At the PET-OMAD-S (machine-learned potential) level, TiHfC (11-20) (R3m, no. 160) (6.3 Å film) shows a surface energy σ of 2.67 J m-2. At the DFT-PBEsol level, the (10-10) surface of Zr2CN (R-3m) (4.7 Å film) shows an electronic DOS in a window of about ±0.2 eV centered on the Fermi energy of 0.561 states/eV per atom. According to DFT (LDA), ThTe2I2 (C2/m, no. 12) has a calculated largest energy gap near the Fermi level of 0.719 eV and a calculated highest occupied to lowest unoccupied eigenvalue gap of 0.719 eV. According to DFT-PBE, Rb substituting for Ba in Ba2TiPbO6 (Fm-3m) (1 in 6) has a calculated largest energy gap near the Fermi level of 1.473 eV and a calculated highest occupied to lowest unoccupied eigenvalue gap of 0.000 eV. At the DFT-PBE level, RuMnP2 (001) (P21/m, no. 11) (6.0 Å film) (remark: doubtful) shows an electronic DOS in a window of about ±0.2 eV centered on the Fermi energy of 1.117 states/eV per atom. At the HSE06@PBE level, a neutral oxygen vacancy defect (site 4 of 4) in ordered Ge0.5Si0.5O2 (P21, no. 4) (24-atom cell) shows a calculated largest energy gap near the Fermi level of 5.483 eV and a calculated highest occupied to lowest unoccupied eigenvalue gap of 5.483 eV. According to DFT-PBEsol, the (11-20) surface of SiC (P3m1) (4.6 Å film) has a surface energy σ of 2.66 J m-2. When SiC (phase not stated) is measured, the mean surface energy is 2.8 J/m² (ceramic). According to DFT-PBE, a germanium-for-phosphorus substitution in ordered KPbP0.5Sb0.5 (P3m1, no. 156) (1 in 4) has a unit-cell parameter a of 4.474 Å, a unit-cell edge length c of 12.60 Å, an average distance from the dopant site to its 3 nearest neighbors of 2.881 Å and a relative change in volume per atom of 0.914 %.